compound & symmetry & case & theory & remark & result \\
\hline
Al2InAs3 (100) surface & Pmn21 & 6.2 Å film & r²SCAN & - & EA 4.71 eV \\
RhV (110) surface & P4/mmm & 3.8 Å film & vdW-DF & - & electron work function 4.19 eV \\
HfScP2 (10-10) surface & R-3m & 10.6 Å film & HSE & - & theoretical band-gap energy 0.00 eV \\
Ru2CaBaO8 & P-1 & Cl_O (4-fold site), 1 in 24 & GGA-PBEsol & - & substitution energy 0.70 eV \\
Fe2Co3 & I4/mmm & Cu substituting for Co (8-fold site), 1 in 15 & MACE-MPA-0 (machine-learned potential) & - & substitution energy 0.83 eV \\
Rh4SrSi3 & P4/mmm & Si_Rh^0, 32-atom cell, from the pure elements & HSE & doubtful: it includes the strain energy of another functional's geometry & formation enthalpy 1.79 eV \\
Pd2La2Mg3 & C2/m & - & HSE & - & theoretical band-gap energy 0.00 eV \\
Li3BrI2 & Imm2 & - & HSE12s & - & theoretical lowest direct band-gap energy E_dir 5.335 eV \\